First-principles data

amorphous Bi0.55Pb0.45O1.275 / r²SCAN+rVV10 (remark: a learned potential made the glass; the cells have voids) / mean Born charge (Bi): 3.71 e / mean Born charge (O): -2.58 e / mean Born charge (Pb): 2.77 e
amorphous Cu35Zr65 / r2SCAN meta-GGA (remark: a learned potential made the glass) / Kubo-Greenwood resistivity at 300 K: 157 μΩ cm